Computed values

Q: What does DFT-PBEsol give for Hg4Zn4S5Se3 in Cm?
A: The E_form is -0.44 eV/atom.

Task: estimate the PET-OMat-S (machine-learned potential) result for Ca2LaFeO6 in R-3 (-3.6% biaxial strain in the (0001) plane, other dimensions held).
Answer: strain energy Es 35.53 meV atom⁻¹ and ⟨σ∥⟩ (tension positive) -12.59 GPa

Q: What does SevenNet-0 (machine-learned potential) give for AuBi3 in P4/mmm?
A: The E_form is 0.08 eV/atom.

Task: estimate the DFT-PBE result for Hf3Zr3TiN7 in I4mm ((100) in-plane biaxial strain of -3.6%).
Answer: mean atomic volume 11.1 A^3/atom

Q: What does DFT-r2SCAN give for marcasite-type ruthenium diarsenide in Pnnm ((001) in-plane biaxial strain of +2%)?
A: The average electron effective mass is 0.69 m0.

Task: estimate the PET-MAD-S 1.6+D3(BJ) (machine-learned potential) result for CdGa2S4 in Fd-3m.
Answer: K0 85 GPa

Task: estimate the DFT-PBEsol result for Mg4CuGaO6 in P2/m (at 4 GPa).
Answer: cell parameter a 5.180 Å, length of lattice vector b 2.998 Å, cell length c 7.228 Å, mass density 4.840 g/cc, average nearest-neighbor distance ⟨dNN⟩ 2.003 Å and shortest bond length from Ga to its first coordination sphere 1.902 Å

Q: What does DFT (LDA) give for a two-dimensional structure of nickel monoxide (NiO)?
A: The net spin moment is 0.39 μ_B/atom.

Task: estimate the DFT-r2SCAN result for CoAuAg2 in Pmm2 (spin polarisation off) (remark: doubtful: it includes the strain energy of another functional's geometry).
Answer: energy relative to the ferromagnetically initialized state 810.9 meV per Co atom

Q: What does DFT-PBE give for zinc telluride (ZnTe) in P6_3/mmc?
A: The D(E) averaged from about 0.2 eV below to about 0.2 eV above EF is 0.283 states/eV per atom, the mean Fermi velocity ⟨vF⟩ is 5.063 10⁵ m/s and the energy relative to zinc blende is 314.3 meV atom⁻¹.

Task: estimate the MACE-MPA-0 (machine-learned potential) result for a two-dimensional structure of boron nitride (BN) (remark: without LO-TO splitting).
Answer: highest Γ-point phonon frequency 747 cm⁻¹

Q: What does PET-MAD-S 1.6+D3(BJ) (machine-learned potential) give for iron trigallide (FeGa3) in P4_2/mnm (+3% (001) biaxial strain, out-of-plane dimension fixed)?
A: The strain energy Es is 21.29 meV atom⁻¹ and the ⟨σ∥⟩ (tension positive) is 7.183 GPa.

Q: What does DFT-HSE06 give for copper tantalum telluride (Cu3TaTe4) in P-43m?
A: The theoretical VBM–CBM gap is 1.95 eV.

Q: What does DFT-r2SCAN give for TiGe in P6_3/mmc?
A: The D(E) averaged from about 0.2 eV below to about 0.2 eV above EF is 0.273 states/eV per atom.

Task: estimate the SevenNet-l3i5 (machine-learned potential) result for AlIn2GaAs4 in P-42m.
Answer: lowest zone-centre optic mode frequency (negative when imaginary) 53.18 cm⁻¹

Q: What does DFT-PBEsol give for Sn2Si3 in R-3m (lattice fixed to that of Ge2Si3)?
A: The average nearest-neighbor distance ⟨dNN⟩ is 2.352 Å and the average of the 4 shortest interatomic distances from the Sn site is 2.492 Å.